First-principles data

With DFT-PBEsol, we obtain for RbKOsO2F4 (space group Cm) (remark: doubtful: two programs disagree under PBEsol) a V/N of 15.2 Å³/atom.
Calculations on Au4Cu5Zn (space group C2/m) with DFT-PBEsol yield a θ_D from the mean sound velocity of 236.7 K.
Calculations on a neutral nitrogen-site vacancy (next to 6 Mo) in Ti2Mo6CN3 (space group C2) (36-atom cell, from the pure elements) with DFT-PBEsol yield a formation energy E_f of 1.90 eV.
With PBEsol+DMFT, we obtain for a substitutional phosphorus impurity at the sulfur site (site 2 of 3) in MoVS3Se (space group Pmm2) (1 in 12) a largest persistent d-electron local moment in the paramagnet of 0.305 μB and a maximum short-time (τ = 0) d-shell moment of 1.811 μB.
Calculations on Fe substituting for Pt (next to 3 S and 3 Se) in a sheet of VPt3S4Se4 (1 in 9) with BLYP (remark: doubtful: the moment doesn't fit the electron count, so bands are partly filled on this k-mesh) yield a total spin moment per cell of 3.317 μB and a maximum site-projected spin moment of 1.340 μB.
Calculations on a substitutional tellurium impurity at the iodine site in Rb2N3I (space group P4/mbm) (1 in 8) with TASK yield a total spin moment per cell of 0.989 μB.
Calculations on La2GaTe (space group Cmcm) with DFT-PBEsol (remark: without LO-TO splitting) yield a highest optical phonon frequency at Γ of 161 cm-1.
With DFT-PBEsol, we obtain for a neutral molybdenum-site vacancy in HfTiMoCu (space group P4mm) (32-atom cell, from the pure elements) a formation energy E_f of 2.05 eV.